How well do first-principles methods describe NiSO4 (Cmcm)?

Formation energy. Measurements give -213 kcal/mol, or -1.539 eV/atom (formation enthalpy, 298 K, dissociation pressure), -872.9 kJ/mol, or -1.508 eV/atom (formation enthalpy, 298.15 K) and -216 kcal/mol, or -1.56 eV/atom (formation enthalpy, 298 K). Calculations give -1.101 eV/atom with revTPSS, -1.2 eV/atom with optB86b-vdW, -1.185 eV/atom with GGA-PBEsol, -1.094 eV/atom with GGA-PBE, -1.499 eV/atom with HSE06 hybrid DFT, -1.39 eV/atom with PET-OMATPES (a learned potential that was trained on r²SCAN), at its own relaxed structure and not DFT's, -1.097 eV/atom with BEEF-vdW, with its ensemble's spread, -1.41 eV/atom with r2SCAN meta-GGA, -1.16 eV/atom with vdW-DF-cx, -1.212 eV/atom with rVV10, -0.946 eV/atom with revPBE, -1.4 eV/atom with DFT-LDA, -1.453 eV/atom with r²SCAN+D4 and -1.506 eV/atom with PBE0.

Curie-Weiss temperature. Measurements give -82 K (orthorhombic) and -79 K (Curie-Weiss fit to paramagnetic susceptibility). Calculations give -41 K with r²SCAN+U and -41 K with r²SCAN+U fit to orders.